Simulation summary

Compound, Space group, System, Theory, Result
holmium lutetium tantalum oxide (HoLu7Ta8O32), C2, -, r2SCANh, cell volume per atom 12 Å³ per atom
spinel MgSc2Se4, Fd-3m, interstitial H, "r2SCAN+rVV10, against HSE06's band edges", "deepest defect transition level, from the nearer of the VBM and CBM 0.54 eV; donor ionization energy 0.54 eV; acceptor energy level E_A measured from the top of the valence band 1.47 eV; defect formation energy of interstitial hydrogen in the +1 charge state for E_F at the top of the valence band 0.63 eV"
Ca3PtBi2 intermetallic, Pnma, -, DFT-r2SCAN, calculated density 6.97 g/cm3; energy above the convex hull of competing phases 16 meV per atom; cohesion energy 3.75 eV/atom; Fermi-level density of states 0.03 per eV per atom
defect chalcopyrite ZnAl2Te4, -, -, r2SCAN+rVV10, magnetization M 0.0 μ_B/atom